Simulation summary

PBEsol ΔSCF on r²SCAN+rVV10 geometries predicts that a C atom (in C7H9MgO3; bonded to H, 2 C and Mg) of the adsorbed product of the step O-Mg(EtCp)* + O3 → O-Mg(EtCpO3)* (earlier: Mg(EtCp)2 binds at O-H and loses EtCp as EtCpH) on α-cristobalite SiO2(101) with 4.9 single silanols per nm² (coverage 0.61 per nm²) (remark: not checked against measurements; the product may have lower forms) has a core-level C 1s binding-energy shift (relative to C bonded to H, 2 C and Mg in gaseous Mg(EtCp)2, C-C 1.42 Å, C-Mg 2.32 Å) of -0.87 eV.

r²SCAN molecular dynamics gives the recoil ejection of MoF from the surface of initially bare Mo(110), then modified (added F: 7.2 per nm²) (kick along the outward normal to the group MoF as a whole with ligands that it shared with its neighbours, which has 10 Mo-Mo, 1 Mo-F and 2 F-Mo bonds to the surface and whose Mo lies 1.40 Å below the highest atom, 0.84 nm² cell at 0 K, one trajectory after a recoil of 9.206 eV) a rise of the MoF (at 14.59 fs) of 0.55 Å, a rise of the MoF (at 30.01 fs) of 1.06 Å, a rise of the MoF (at 47.19 fs) of 1.55 Å, a rise of the MoF (at 65.82 fs) of 2.01 Å, a rise of the MoF (at 90.7 fs) of 2.52 Å and a rise of the MoF (at 120.12 fs) of 3.01 Å.

rev-vdW-DF2//r²SCAN+rVV10 gives the reaction O-H* + Si2Cl6 → O-Si(SiCl3)Cl2* + HCl (first ligand exchange; SiCl3 = trichlorosilyl) on chlorinated α-Al2O3(0001) carrying 5.1 terminal Cl and 5.1 μ-OH groups per nm² (1.37 nm² cell) (remark: not checked against measurements) an adsorption energy before reaction (negative if bound) of -0.28 eV, a reaction energy (from the separated reactants to the separated products) of 1.80 eV, a reaction energy (from the separated reactants to the adsorbed products, before desorption) of 1.83 eV and a desorption energy of the gaseous product of -0.03 eV.

r²SCAN+rVV10 gives the reaction HCl(g) → HCl(surface, split or whole) on tetragonal SrTiO3(001) with a SrO top layer, initially bare, after 5.0 HCl per nm² are adsorbed (1.21 nm² cell) (remark: not checked against measurements; a rebuilt layer, which a real surface needn't reach) a mean reaction energy (from zero up to this coverage) of -2.21 eV and a mean reaction energy (from 2.5 per nm² up to this coverage) of -1.95 eV.

DD-r²SCAN + one-dimensional multiphonon theory with HSE06 coupling predicts that a N_O-Vac_O pair in monoclinic HfO2 (on the O site with 4 Hf neighbours at a mean 2.20 Å and the O site with 3 Hf neighbours at a mean 2.08 Å, net spin 0 μB at charge +1 and 1 μB at charge 0) (remark: other routes probably dominate; such values missed their lab check badly, and real capture can be far faster) has a direct multiphonon capture cross-section at 300 K (electron capture at charge +1) of 3.6e-17 cm².

RPBE ΔSCF on r²SCAN+rVV10 geometries gives a surface Co atom (bonded to 9 Co, and to 2 C of the adsorbate; 0.2 Å above the adsorbate-free surface's top heavy atom; one of 2 alike) beside intact adsorbed benzotriazole on clean Co(0001) surface (coverage 1.19 per nm²) (remark: its lab check passed, but had no case like this; its calibration, in a metal, may not carry over; about the mean of a spin-split line) a core-level Co 2p3/2 binding energy (from the Fermi level, calibrated to one measured line) of 778.15 eV.

DD-PBE0 on HSE06 geometries gives a Ca_Ga-Cd_Ga pair in GaN (charge +1, spin 3/2, about C1 symmetry, nucleus: Ca with 4 N at 2.19 to 2.26 Å, part of the defect, 2.26 Å from the atom with the most spin) (remark: a state with opposed spins is lower; the ground state is unsure) a quadrupole coupling eQVzz/h of ⁴³Ca of -2.70 MHz and a net spin on the atom (in its Voronoi cell) of 0.067 electrons.

RPBE on r²SCAN geometries gives one impact of a neutral 25 eV Ne atom on Si(100)-2×1 fully covered by Br-Si-Si-Br dimers (incident along the normal, on a line that passes 0.93 Å from Br 2.1 Å above the top and 0.70 Å from Si at the top, slab at 0 K) (remark: not checked against measurements; one trajectory, not a mean) a lasting energy change (of the relaxed slab and whatever left it, at rest, over the untouched slab and the free projectile) of 4.85 eV.

r²SCAN+rVV10 predicts that HfO2 in the centrosymmetric orthorhombic Pbcn structure with aluminum and yttrium substituting for 3.12% and 3.12% of the cations, respectively, and charge-balancing vacancies at 1.56% of the oxygen positions (stress-free, one quasi-random Hf30AlYO63 cell) (remark: not checked against measurements) has an energy relative to the polar Pca21 phase of 62.3 meV per formula unit.

HISS predicts that the As_O defect in m-ZrO2 (on the O site with 3 Zr neighbours at a mean 2.09 Å, net spin 0 μB at charge +1 and 1 μB at charge 0, in a metastable form at charge +1) (remark: it has rearranged away from the named sites; a lower electronic state was found; one charge is never the lowest (negative U); the carrier changes its orbital on the way; the host also self-traps holes; such barriers missed their lab check, and real ones can be far lower) has a Marcus capture barrier (hole capture at charge 0) of 0.92 eV.

RPBE on rescaled r²SCAN geometries predicts that one sulfur atom introduced into the amorphous Ti35Al15N50 structure (in one cell, at the highest saddle of the easiest endless path, with nearby atoms N 1.69, Ti 2.28, Ti 2.31, Ti 2.40 Å away, without zero-point energy) (remark: not checked against measurements; an unconverged hop may be higher; for H in metallic glasses such barriers are mostly above the measured ones; a learned potential made the glass) has an activation energy of permeation (per atom, from triplet S2 gas) of 2.94 eV.

r2SCAN meta-GGA gives an In atom (bonded to 5 O; 2.69 Å from the defect) at interstitial H (charge -1; as a hydroxyl; nearest metals In at 2.3 Å, In at 2.7 Å, In at 2.7 Å, In at 2.8 Å and In at 3.1 Å) in am-In2O3 (remark: such values missed their lab check, which had only other elements; a learned potential made the glass; it may ionize in a larger cell; metals trap two of the electrons, and in HSE06 such forms are almost never as stable as charge +1; includes a lasting rearrangement of the glass) a quadrupole coupling C_Q of ¹¹⁵In of 161 MHz and a field-gradient asymmetry η of 0.86.

binary-encounter-Bethe (BEB) theory on G0W0 levels//ωB97X-D3(BJ) predicts that gaseous AsMe3 (name: trimethylarsine) (remark: not checked against measurements) has a total electron-impact ionization cross section at 70 eV of 14.2 Å², a total electron-impact ionization cross section at 100 eV of 13.4 Å², a total electron-impact ionization cross section at 200 eV of 10.3 Å², a total electron-impact ionization cross section at 500 eV of 5.83 Å² and a total electron-impact ionization cross section at 1000 eV of 3.48 Å².